Computed values

Compound, Space group, System, Functional, Remark, Result
"aqueous oxidation of the Si-H bond of Si(OH)-H on an edge of a ten-atom cage cut from silicon and capped with H, as on a (100) face (a cluster model of silicon) by peracetic acid with HF", -, "+3 explicit H2O, [preassociated etchant] = 1 M, stepwise oxidation", B3LYP-D4/C-PCM, this method missed its lab check, Gibbs free energy at 25 °C of the upper point relative to the lower point (points taken from the ωB97M-V barrier) 81.3 kJ mol⁻¹
BN, F-43m, "Si on B's site, charge 0, spin 1/2, about C3v symmetry, nucleus: B with 4 N at 1.54 to 1.58 Å, 2.62 Å from the atom with the most spin, mean of 3 alike", PBEsol on HSE06 geometries, this charge is never the stable one; the cell is far too small for this state, isotropic ¹¹B hyperfine coupling constant -0.04 MHz; axial part b of the boron-11 hyperfine tensor (where A∥ = a + 2b) 0.63 MHz; ¹¹B nuclear quadrupole coupling eQV_zz/h 0.47 MHz; site spin magnetisation (Voronoi-cell integration) 0.010 electrons
extra gold atom in fluorosilicate glass (SiOF) with F content of 7%, -, "+1 charge state, Fermi level at the middle of the gap, averaged over supercells using the most stable site in each", DFT-r2SCAN, not checked against measurements; the glass is a bond-switching model, solution energy with bulk gold as the reference state 3.11 eV; solution energy with a gas-phase Au atom as reference -0.32 eV
"(001) surface of monoclinic HfO2, hydroxylated with 7.6 bridging OH per nm²", -, "reaction O-AlMeCl* + H2O → O-AlCl(OH)* + CH4 (co-reactant's ligand exchange; following O-H* + AlMe2Cl → O-AlMeCl* + CH4; the grafted Al is bonded to two O and one OH of the surface), A_cell = 1.06 nm²", r2SCAN+rVV10, not checked against measurements, "initial-state adsorption energy ΔE_ads (negative if energetically favourable) -1.16 eV; net energy change from isolated reactants to isolated products -1.62 eV; E_rxn at the preferred site among those considered (non-interacting reactants to non-interacting products) -2.05 eV; energy change on going from infinitely separated reactants to surface-bound products, before any desorb -1.89 eV; ΔE_des (gaseous product) 0.27 eV"
bare RuAl(110), -, "etch step CH3F(g) → CH (on 2 Al and 2 Ru) + F (on 1 Al) + 2 H (each on 1 Al and 2 Ru) (CH3F breaking its C-F bond), 1.00 nm² cell", r2SCAN+rVV10, r2SCAN+rVV10's magnetism here may be an artefact, ZPVE correction to the adsorption energy before reaction 0.03 eV; ZPE(product) − ZPE(separated reactants) -0.32 eV
Rh(100): BH2OC(CH3)(CHC(CH3)(O))* -> BHOC(CH3)(CHC(CH3)(O))* + H*, -, -, harmonic transition-state theory on RPBE//rev-vdW-DF2, -, reactive sticking coefficient at 300 °C (log10) -6.1
ScAl, #221, "W diffusing by the vacancy mechanism, substituting for Al, as a complex with a vacant Al site", optB86b-vdW on r2SCAN geometries, "not checked against measurements; the whole cell distorts, so it may depend on the cell's size; an upper bound; activation energies built on it missed their lab check", "barrier to long-range 3D migration 2.81 eV; highest saddle-point energy for solute jumps, relative to the most stable solute–vacancy pair 2.62 eV"
β-phase Si3N4 (0001) surface with areal densities of 6.0 OH/nm² and 6.0 NH/nm², -, "band of the symmetric N-C stretch of CH3 bonded to N (3 modes per cell) at the reacting site after the step O-H* + Hf(NMe2)4 → O-Hf(NMe2)3* + HNMe2, 1.5 nm² per periodic cell", r2SCAN+rVV10, such values missed their lab check in r2SCAN+rVV10; the product may have lower forms, intensity-weighted mean harmonic frequency 956 1/cm; harmonic band position after H → D exchange 827 1/cm
tantalum(III) nitride, #187, "Fe diffusing by the vacancy mechanism, Ta-substitutional, in a pair with V_Ta, rich limits at Δμ_i = 0 or zero vacancy formation energy, whichever is reached first, without other compounds", PBEsol on r2SCAN geometries, the same calculation in r2SCAN missed its lab check; diffusion in real samples may be far faster, "activation energy of diffusion with equilibrium vacancies, Ta-rich 6.54 eV; activation energy of diffusion with equilibrium vacancies, N-rich 3.87 eV"
"hydroxylated α-Al2O3(0001), with 15.3 bridging OH per nm²", -, "reaction O-BCl2* + H2O → O-BCl(OH)* + HCl (co-reactant's ligand exchange; following O-H* + BCl3 → O-BCl2* + HCl; the grafted B is bonded to one O of the surface), 1.37 nm² cell", r2SCAN+rVV10, -, post-reaction bond distance R(B-O) of the newly formed bond 1.36 Å
"In-Ga-Zn oxide (amorphous, 10:1:1 metal atomic ratio)", -, "O atom (bonded to 4 In; 3.79 Å from the defect) at interstitial H (charge -1; as a hydroxyl; nearest metals Ga at 2.4 Å, In at 2.6 Å, In at 2.7 Å, In at 2.7 Å and In at 3.2 Å)", HSE06 on r2SCAN geometries, "such values missed their lab check; a learned potential made the glass; metals trap two of the electrons, and in HSE06 such forms are almost never as stable as charge +1; includes a lasting rearrangement of the glass", ¹⁷O quadrupolar coupling constant C_Q 1.42 MHz
amorphous InGaZnO4 with 6.9 × 10¹⁴ OH groups/cm², -, "reaction O-H* + Si2H6 → O-SiH3* + SiH4 (first ligand exchange), A_cell = 1.16 nm²", r2SCAN+rVV10, one patch of a glass that a learned potential made, zero-point vibrational energy (ZPVE) correction to the barrier from the adsorbed state -0.06 eV; change in zero-point energy from the separated reactants to the transition state -0.02 eV; ZPE contribution to the adsorption energy of the intact reactant 0.05 eV; ΔZPVE from isolated reactants to isolated products -0.05 eV
the reaction Co(tmeda)Cl2* → Co(CH3N(CH2)CH2CH2N(CH3)CH3)Cl2* + H* on Co/Si-terminated CoSi2(110), -, tmeda: tetramethylethylenediamine, harmonic transition-state theory on r2SCAN+rVV10//rev-vdW-DF2, the same calculation in rev-vdW-DF2 missed its lab check on barriers, "log10 k_fwd (s⁻¹) at 200 °C 1.1; log10 k_fwd (s⁻¹) at 300 °C 3.1; log10 k_fwd (s⁻¹) at 400 °C 4.5; log10 of the reverse rate constant in s⁻¹ at 300 °C, per site at unit coverages -2.6; reactive sticking coefficient at 300 °C (log10) -1.1"
amorphous In-Ga-Zn oxide (In:Ga:Zn = 2:1:3), -, "Zn atom (bonded to 4 O; 3.09 Å from the defect) at an O vacancy (charge +2; the missing O was bonded to 2 In and 2 Zn; nearest metals In at 2.3 Å, In at 2.6 Å, Zn at 2.7 Å, Zn at 3.0 Å and Zn at 3.1 Å)", DFT-r2SCAN, "not checked against measurements; a learned potential made the glass; without the cell's charged background, about 0.2 eV higher per unit of positive charge; with the core hole its sign may differ", Zn 1s XPS binding energy shift (initial-state approximation) referenced to the mean of all Zn sites in the defect-free film 0.46 eV; initial-state Zn 1s core-level binding energy shift relative to the same atom in the defect-free structure 0.24 eV
baddeleyite (zirconium(IV) oxide), -, "Mg–Mg defect pair (Mg_Zr–Mg_Zr), ground-state configuration in each charge state", DFT-r2SCAN, not checked against measurements, "relaxation volume ΔV_rel of the -2 charge state, Fermi energy at the valence band edge 0.6 Å^3; V_rel (q = -2, E_F = CBM) 0.4 Å^3; sensitivity of the defect formation energy to biaxial tensile strain in the (001) plane, charge state -2, electron chemical potential at the VBM -15 meV/%; formation energy change per unit tensile strain under [100] uniaxial stress, q = -2, E_F at the valence band maximum -95 meV/%"
CH4 adsorbed on Al-terminated NiAl(100), -, -, rev-vdW-DF2, this method missed its lab check on binding energies, "ΔG_ads (harmonic approximation, 200 °C, 10 Pa) 0.68 eV; ΔG_ads (harmonic approximation, 300 °C, 10 Pa) 0.83 eV; ΔG_ads (harmonic approximation, 400 °C, 10 Pa) 0.97 eV"